Simulation summary

Task: estimate the HSE06 hybrid DFT result for Ta at the Al position in wurtzite aluminum nitride (charge 0, spin 1, about C3v symmetry, nucleus: Ta with 5 N at 2.04 to 2.65 Å, part of the defect and with the most spin) (remark: transition-metal guests' couplings missed their lab check; much of the isotropic part may be the PAW potential's error; the PAW potential made test molecules' isotropic parts too large; the orbital term is left out, and may be large; the isotropic part lacks core polarization; in a test radical the isotropic part was over 25% off the all-electron value).
Answer: principal ¹⁸¹Ta hyperfine value (smallest in size) -268 MHz, principal ¹⁸¹Ta hyperfine value (middle in size) -343 MHz and principal ¹⁸¹Ta hyperfine value (largest in size) -343 MHz